InGaZnO4 with an amorphous structure, O atom (bonded to 1 Ga and 2 Zn; 3.00 Å from the defect) at interstitial H (charge -1; as a hydroxyl; nearest metals Zn at 2.3 Å, Zn at 2.5 Å, Zn at 2.6 Å, In at 2.7 Å and Ga at 3.3 Å); r2SCAN meta-GGA (remark: such values missed their lab check; a learned potential made the glass; it may ionize in a larger cell; metals trap two of the electrons, and in HSE06 such forms are almost never as stable as charge +1); ¹⁷O quadrupole coupling constant (C_Q): 5.05 MHz; quadrupolar asymmetry: 0.36